NbPdSi (Pnma), (010) surface, 3.7 Å film by HSE06 -> work function 4.42 eV